- orthorhombic FeAlTiO$_5$ (Cmc2$_1$), ion: Cu, by: interstitial, directions: 1: r²SCAN+U (on a learned potential's structures, which DFT didn't relax again where its forces were small, with any size correction from that potential's own relaxations) lowest energy barrier for long-range migration of interstitial Cu 1.01 eV
- rhombohedral CaBiO$_3$ (R3): r²SCAN (on a learned potential's structures, which DFT didn't relax again where its forces were small, with any size correction from that potential's own relaxations) (remark: here with no correction for the supercell's size) lowest energy barrier for long-range migration of interstitial Cu 0.502 eV
- monoclinic AgV$_3$O$_8$ (P2$_1$/m): r²SCAN (on a learned potential's structures, which DFT didn't relax again where its forces were small, with any size correction from that potential's own relaxations) (remark: here with no correction for the supercell's size) lowest energy barrier for long-range migration of interstitial Cu 0.094 eV
- cubic BaSrNiWO$_6$ (F$\bar{4}$3m): r²SCAN+U (on a learned potential's structures, which DFT didn't relax again where its forces were small, with any size correction from that potential's own relaxations) (remark: here with no correction for the supercell's size) lowest energy barrier for long-range migration of interstitial Cu 0.83 eV
- Ca2InTaO6 (P21/c): r²SCAN (on a learned potential's structures, which DFT didn't relax again where its forces were small, with any size correction from that potential's own relaxations) lowest energy barrier for long-range migration of interstitial Cu 0.443 eV
- cubic perovskite RbPaO$_3$: r²SCAN (on a learned potential's structures, which DFT didn't relax again where its forces were small, with any size correction from that potential's own relaxations) lowest energy barrier for long-range migration of interstitial Cu 1.56 eV
- cubic Mn(NO$_3$)$_2$ (Pa$\bar{3}$): r²SCAN (on a learned potential's structures, which DFT didn't relax again where its forces were small, with any size correction from that potential's own relaxations) (remark: here with no correction for the supercell's size) lowest energy barrier for long-range migration of interstitial Cu 0.502 eV
- Ga3AlN4 (Pm): r²SCAN (on a learned potential's structures, which DFT didn't relax again where its forces were small, with any size correction from that potential's own relaxations) lowest energy barrier for long-range migration of interstitial Cu 0.776 eV
- 9R-BaSiO$_3$: r²SCAN (on a learned potential's structures, which DFT didn't relax again where its forces were small, with any size correction from that potential's own relaxations) lowest energy barrier for long-range migration of interstitial Cu 1.64 eV
- orthorhombic BiSbO$_4$ (Pnna), ion: Cu, by: interstitial, directions: 1: r²SCAN (on a learned potential's structures, which DFT didn't relax again where its forces were small, with any size correction from that potential's own relaxations) lowest energy barrier for long-range migration of interstitial Cu 0.648 eV
- Ca2Mn3O8 (C2/m): r²SCAN (on a learned potential's structures, which DFT didn't relax again where its forces were small, with any size correction from that potential's own relaxations) (remark: here with no correction for the supercell's size) lowest energy barrier for long-range migration of interstitial Cu 0.683 eV
- HT-clinoenstatite MgSiO$_3$: r²SCAN (on a learned potential's structures, which DFT didn't relax again where its forces were small, with any size correction from that potential's own relaxations) lowest energy barrier for long-range migration of interstitial Cu 0.266 eV
- Ga2Si2O7 (C2/c), ion: Cu, by: interstitial, directions: 1: r²SCAN (on a learned potential's structures, which DFT didn't relax again where its forces were small, with any size correction from that potential's own relaxations) lowest energy barrier for long-range migration of interstitial Cu 0.202 eV
- rhombohedral La$_4$Ti$_3$O$_{12}$ (R$\bar{3}$): r²SCAN (on a learned potential's structures, which DFT didn't relax again where its forces were small, with any size correction from that potential's own relaxations) lowest energy barrier for long-range migration of interstitial Cu 1.41 eV
- monoclinic Ca$_2$Ti$_3$O$_8$ (C2/m): r²SCAN (on a learned potential's structures, which DFT didn't relax again where its forces were small, with any size correction from that potential's own relaxations) lowest energy barrier for long-range migration of interstitial Cu 0.562 eV
- scheelite-type BaMoO$_4$: r²SCAN (on a learned potential's structures, which DFT didn't relax again where its forces were small, with any size correction from that potential's own relaxations) lowest energy barrier for long-range migration of interstitial Cu 0.519 eV
- rhombohedral perovskite BaCeO$_3$: r²SCAN (on a learned potential's structures, which DFT didn't relax again where its forces were small, with any size correction from that potential's own relaxations) (remark: here with no correction for the supercell's size) lowest energy barrier for long-range migration of interstitial Cu 0.914 eV
- Tm3Al5O12 (Ia-3d): r²SCAN (on a learned potential's structures, which DFT didn't relax again where its forces were small, with any size correction from that potential's own relaxations) lowest energy barrier for long-range migration of interstitial Cu 0.531 eV
- M-NdNbO$_4$: r²SCAN (on a learned potential's structures, which DFT didn't relax again where its forces were small, with any size correction from that potential's own relaxations) lowest energy barrier for long-range migration of interstitial Cu 0.602 eV
- calcite-type MgCO$_3$: r²SCAN+U (on a learned potential's structures, which DFT didn't relax again where its forces were small, with any size correction from that potential's own relaxations) lowest energy barrier for long-range migration of interstitial Cu 0.753 eV
- triclinic Co$_3$Ga$_4$(PO$_4$)$_6$ (P$\bar{1}$), ion: Cu, by: interstitial, directions: 1: r²SCAN+U (on a learned potential's structures, which DFT didn't relax again where its forces were small, with any size correction from that potential's own relaxations) lowest energy barrier for long-range migration of interstitial Cu 1.719 eV
- forsterite (Mg$_2$SiO$_4$), ion: Cu, by: interstitial, directions: 1: r²SCAN (on a learned potential's structures, which DFT didn't relax again where its forces were small, with any size correction from that potential's own relaxations) lowest energy barrier for long-range migration of interstitial Cu 0.98 eV
- cubic Mg$_2$GeO$_4$ (Fd$\bar{3}$m): r²SCAN (on a learned potential's structures, which DFT didn't relax again where its forces were small, with any size correction from that potential's own relaxations) lowest energy barrier for long-range migration of interstitial Cu 0.209 eV
- rhombohedral Sc$_3$AlO$_6$ (R$\bar{3}$): r²SCAN (on a learned potential's structures, which DFT didn't relax again where its forces were small, with any size correction from that potential's own relaxations) lowest energy barrier for long-range migration of interstitial Cu 1.286 eV
- tetragonal BaO2 (I4/mmm): r²SCAN (on a learned potential's structures, which DFT didn't relax again where its forces were small, with any size correction from that potential's own relaxations) lowest energy barrier for long-range migration of interstitial Cu 0.178 eV
- NaCaMgFeSi4O12 (C2): r²SCAN+U (on a learned potential's structures, which DFT didn't relax again where its forces were small, with any size correction from that potential's own relaxations) lowest energy barrier for long-range migration of interstitial Cu 1.016 eV
- ZnMnTi2O6 (R3): r²SCAN+U (on a learned potential's structures, which DFT didn't relax again where its forces were small, with any size correction from that potential's own relaxations) lowest energy barrier for long-range migration of interstitial Cu 0.735 eV
- tetragonal PrVO$_4$ (I4$_1$/amd): r²SCAN (on a learned potential's structures, which DFT didn't relax again where its forces were small, with any size correction from that potential's own relaxations) lowest energy barrier for long-range migration of interstitial Cu 0.099 eV
- rhombohedral Sm$_3$ScO$_6$ (R$\bar{3}$): r²SCAN (on a learned potential's structures, which DFT didn't relax again where its forces were small, with any size correction from that potential's own relaxations) lowest energy barrier for long-range migration of interstitial Cu 1.04 eV
- orthorhombic Gd$_5$Y$_3$O$_{12}$ (I2$_1$2$_1$2$_1$): r²SCAN (on a learned potential's structures, which DFT didn't relax again where its forces were small, with any size correction from that potential's own relaxations) lowest energy barrier for long-range migration of interstitial Cu 0.991 eV